DFT results

At the r2SCAN meta-GGA level, Li2Cu3AlO6 (C2/m) shows a net magnetization of 0.00 μB per atom.

According to r2SCAN meta-GGA, Li₁₀Ge₅IrO₁₈ (No. 5) has a net magnetization of 0.00 μB per atom.